CdSc₂O₄ (Fd3̄m) / r2SCAN / density: 4.857 g/cm³ / mean distance to the nearest neighbour: 2.129 Å / lattice constant a: 8.997 Å / mean distance from Sc to its 6 nearest neighbours: 2.119 Å
MoRh (P2/m) / r2SCAN / density: 11.41 g/cm³ / mean distance to the nearest neighbour: 2.700 Å / lattice constant a: 4.801 Å / lattice constant b: 2.731 Å / lattice constant c: 6.802 Å / β of the conventional cell: 103.1 °
GeSc₂STe₃ (R3m) / r²SCAN+rVV10 / density: 5.238 g/cm³ / mean distance to the nearest neighbour: 2.759 Å / lattice constant a: 3.934 Å / lattice constant c: 40.97 Å / mean distance from the Sc site to its 6 nearest neighbours: 2.786 Å
LaLuP₂ (R3̄m) / r2SCAN / density: 6.400 g/cm³ / mean distance to the nearest neighbour: 2.863 Å / lattice constant a: 4.103 Å / lattice constant c: 20.06 Å / mean distance from the Lu site to its 6 nearest neighbours: 2.824 Å
Au2Te2Se (C2/m) / PBEsol / density: 10.51 g/cm³ / mean distance to the nearest neighbour: 2.763 Å / lattice constant a: 7.018 Å / lattice constant b: 4.044 Å / lattice constant c: 8.429 Å / β of the conventional cell: 105.9 °
Sc₂AuAl (P4/mmm) / r2SCAN / density: 6.665 g/cm³ / mean distance to the nearest neighbour: 2.926 Å / lattice constant a: 3.314 Å / lattice constant c: 7.122 Å / mean distance from the Au site to its 8 nearest neighbours: 2.909 Å
Sc₂Ru₃Pt (R3̄m) / r2SCAN / density: 9.903 g/cm³ / mean distance to the nearest neighbour: 2.710 Å / lattice constant a: 5.086 Å / lattice constant c: 13.21 Å / mean distance from the Ru site to its 12 nearest neighbours: 2.817 Å
Cs₂CdZnF₆ (Fm3̄m) / HSE06 / density: 5.560 g/cm³ / mean distance to the nearest neighbour: 2.308 Å / lattice constant a: 8.734 Å / mean distance from Cs to its 12 nearest neighbours: 3.089 Å
Cs₂Cd₂BrCl₅ (Cm) / r2SCAN / density: 4.123 g/cm³ / mean distance to the nearest neighbour: 2.833 Å / lattice constant a: 14.45 Å / lattice constant b: 4.042 Å / lattice constant c: 10.31 Å / β of the conventional cell: 90.31 °
SnPbSi₂O₈ (C2/m) / r2SCAN / density: 6.853 g/cm³ / mean distance to the nearest neighbour: 1.843 Å / lattice constant a: 9.075 Å / lattice constant b: 5.986 Å / lattice constant c: 4.553 Å / β of the conventional cell: 91.69 °
AlPbP (R3m) / r2SCAN / density: 5.698 g/cm³ / mean distance to the nearest neighbour: 2.502 Å / lattice constant a: 3.797 Å / lattice constant c: 37.14 Å / mean distance from the Pb site to its 4 nearest neighbours: 3.315 Å
In2HfBr2I4 (C2/m) / HSE06 / density: 4.904 g/cm³ / mean distance to the nearest neighbour: 2.900 Å / lattice constant a: 13.59 Å / lattice constant b: 8.163 Å / lattice constant c: 8.160 Å / β of the conventional cell: 126.4 °
ordered MgS₀.₂₅Te₀.₇₅ (Amm2) / HSE06 / density: 3.468 g/cm³ / mean distance to the nearest neighbour: 2.632 Å / lattice constant a: 4.423 Å / lattice constant b: 8.873 Å / lattice constant c: 12.49 Å / mean distance from the Mg site to its 4 nearest neighbours: 2.716 Å
FeCuN (P4/nmm) / PBEsol / density: 7.700 g/cm³ / mean distance to the nearest neighbour: 1.945 Å / lattice constant a: 2.737 Å / lattice constant c: 7.681 Å / mean distance from the N site to its 4 nearest neighbours: 1.942 Å
Ba₂Pt₂ZnCd (C2/m) / r2SCAN / density: 8.494 g/cm³ / mean distance to the nearest neighbour: 2.858 Å / lattice constant a: 19.80 Å / lattice constant b: 4.516 Å / lattice constant c: 8.065 Å / β of the conventional cell: 114.0 °
TaNb2W2Ti (Cmmm) / r2SCAN / density: 12.69 g/cm³ / mean distance to the nearest neighbour: 2.783 Å / lattice constant a: 3.215 Å / lattice constant b: 4.600 Å / lattice constant c: 13.84 Å / mean distance from the Ti site to its 8 nearest neighbours: 2.842 Å